DFT results

formula & space group & system & theory & work function Φ [eV] & measured \\
\hline
Ni2PtGa3 intermetallic & P6/mmm & (22-41) slab, spin-paired calculation & r²SCAN & 4.64 & - \\
orthorhombic BaNi2P4 (2 1 1) surface & - & spin-paired calculation & r²SCAN & 3.88 & - \\
hafnium nitride (Hf6N) & R-3 & (01-12) slab & r²SCAN & 3.76 & - \\
manganese aluminum germanide (Mn2Al2Ge) & P4/nmm & (0 0 1) slab & r²SCAN & 4.73 & - \\
ScVRu2 intermetallic & P4/mmm & (2 1 1) slab & r²SCAN & 3.66 & - \\
β-FeB (2 1 1) surface & - & - & r²SCAN & 4.80 & FeB (Pnma): work function = 3.6 eV \\
La2Tm3Ru2 & C2/c & (111) surface & GGA-PBEsol & 2.81 & - \\
ScRu2Ga intermetallic & P4/mmm & (1 1 2) slab & r²SCAN & 3.94 & - \\
Nb2SiC (10-10) surface & P6_3/mmc & - & r²SCAN & 4.08 & - \\
CoZn3 intermetallic & I4/mmm & (1 1 4) slab & r2SCAN+rVV10 & 4.61 & - \\
Zr2Hg4In2N & P-3m1 & (0001) surface & r2SCAN+rVV10 & 4.50 & - \\
niobium aluminum carbide (Nb3Al2C2) & I4/mmm & (1 1 4) slab & r²SCAN & 3.91 & - \\